Calculated properties

| Crystal | System | Functional | Remark | Areal number density of film Sc to electrode Pt contacts [per nm²] | Smallest interatomic separation between film-side Sc and electrode-side Pt [Å] | Interatomic distance averaged over Sc(film)···Pt(electrode) contacts [Å] |
|---|---|---|---|---|---|---|
| parallel-plate capacitor of wurtzite-type Al$_{0.67}$Sc$_{0.33}$N(0001) with both Pt(111) plates grounded | 8 cation planes thick, ordered alloy with zigzag chains of the rarer cation, at +2% biaxial strain, fcc Pt strained to fit the film, abrupt single-domain model, at the interface that the polarization points toward | r2SCAN+rVV10 | not checked against measurements | 13.9 | 2.64 | 3.17 |